DFT results

| compound | symmetry | case | theory | result |
|---|---|---|---|---|
| Ti3MoAl2 | P-3m1 | neutral Al vacancy, 54-atom cell | LDA | density of states within about 0.4 eV of the Fermi level 0.658 states/eV per atom |
| Mg2Ni3Si Laves phase | - | - | HSEsol | density of states within about 0.4 eV of the Fermi level 0.268 states/eV per atom |
| CdS | R3m | (11-20) surface, 4.1 Å film | HSE06 | mean distance to the nearest neighbour 2.458 Å; distance between the film's outermost nuclei 2.429 Å; shortest distance between two atoms 2.455 Å |
| Zr2VAl3 | R-3m, #166 | germanium at the aluminum position, site fraction 1/12 | LDA | density of states within about 0.4 eV of the Fermi level 0.916 states/eV per atom |